First-principles data

* tetragonal intermetallic Mn4CoPt15 (P4/mmm, #123): r2SCAN meta-GGA average QTAIM charge of Mn 1.12 e, average QTAIM charge of Co 0.80 e, average QTAIM charge of Pt -0.35 e